Computed values

r²SCAN predicts that an O atom (bonded to 2 In and 1 Ga; 3.06 Å from the defect) at interstitial H (charge -1; as a hydroxyl; nearest metals Ga at 2.5 Å, In at 2.5 Å, Ga at 2.5 Å, Ga at 2.8 Å and In at 2.9 Å) in a-In-Ga-O (cation ratio In:Ga = 1:5) (remark: such values missed their lab check; a learned potential made the glass; metals trap two of the electrons, and in HSE06 such forms are almost never as stable as charge +1) has a ¹⁷O QCC (C_Q) of 5.86 MHz and an EFG asymmetry parameter η of 0.70.
RPBE//rev-vdW-DF2 predicts that the reaction CH2CO* → CHCO* + H* on W(110) (remark: not checked against measurements) has a ΔE_rxn (species adsorbed separately) of -0.76 eV.
ωB97M-V without VV10//ωB97X-D3(BJ) predicts that gaseous VMe4 (name: tetramethylvanadium) (remark: not checked against measurements) has a static electronic polarizability (αxx + αyy + αzz)/3 of 14.5 Å3.
r²SCAN gives rock salt GaN with Zn on 6.25% of the cation sites and compensating vacancies on 2.08% of the N sites (stress-free, one quasi-random Ga45Zn3N47 cell) (remark: the same calculation in r2SCAN+rVV10 missed its lab check) an energy difference from the wurtzite phase, E − E_wurtzite of 854.8 meV per formula unit.
HSE06-D3(BJ)//r²SCAN+rVV10 gives the reaction GeH2(g) + H* → GeH3* (insertion in a surface bond) at a surface Si atom that is rebonded to a step on H-covered Si(001)-2×1 with rebonded SB steps (4.73 nm² cell) (remark: not checked against measurements) an Ea (relative to the adsorbed state) of 0.30 eV, a transition state energy with respect to the isolated reactants of -0.81 eV and an activation energy for the back reaction of 1.50 eV.
HSE gives gallium at the zirconium position (Ga_Zr) in zircon-type ZrSiO₄ (remark: the carriers may be the host's own; a charge may not be stable; the host's gap may be too narrow; not checked against measurements) a trap level Et − Ev (-3/-1) of 6.03 eV and a trap depth Ec − Et (-3/-1) of 0.42 eV.
transition-state theory on ωB97M-V//PBE0-D3(BJ) predicts that the gas-phase reaction As(NHMe)3 → AsH(NHMe)2 + HN=CH2 (remark: not checked against measurements) has a log10[k∞(200 °C)/s⁻¹] of -12.1, a log10[k∞(300 °C)/s⁻¹] of -7.7 and a log10[k∞(400 °C)/s⁻¹] of -4.5.
HSE06 band edges on the r²SCAN+rVV10 line-up gives a short-circuited Ti(0001)/wurtzite Ga₀.₆₇Sc₀.₃₃N(0001)/Ti(0001) capacitor (t = 8 cation layers, cation-ordered alloy (minority species in zigzag chains), Ti (hcp) strained to lattice-match the film, monodomain state) (remark: this method missed its lab check; an electrode reconstructed; an interface reacted) an electron injection barrier at the electrode from which the polarization points away of 1.33 eV, an electron barrier Φe at the interface with positive bound polarization charge of 1.94 eV, an EF − EV at the interface that the polarisation points away from of 2.99 eV and a Φp (P pointing toward the interface) of 2.38 eV.
rev-vdW-DF2 predicts that the dissociation of adsorbed Mo(NH)(PF₃)₃ into adsorbed MoN(PF₃)₃ and H on Mo/N-terminated β-Mo₂N(001) has a N-H separation at the saddle point for the dissociating bond of 1.44 Å, an imaginary frequency of the transition state (magnitude, rigid slab) of 1354 1/cm, a net Bader charge of the adsorbate at the transition state of -1.43 e and a ZPE difference between transition state and initial state of -0.23 eV.
r²SCAN gives N_O in amorphous In-Ga-Zn-O (In:Ga:Zn = 1:4:1) (3-fold O site, pre-defect bonds to Ga of 1.81/1.93/1.94 Å) (remark: a learned potential made the glass; not checked against measurements, and a related check on crystals missed; one site in one model; includes a lasting rearrangement of the glass) a trap level Et − Ev (-1/+1) of 0.92 eV.
r²SCAN+rVV10//rev-vdW-DF2 predicts that Ru(CH₃)_ads → Ru_ads + CH₃_ads on ruthenium (0001) (remark: the same calculation in rev-vdW-DF2 missed its lab check) has an Ea from the adsorbed reactant of 0.54 eV.
r²SCAN gives the asymmetric 96° grain boundary (1 -13 4)/(-1 5 5) in C49 ZrSi2 a circumradius of the largest empty Delaunay sphere through the nuclei of 2.29 Å.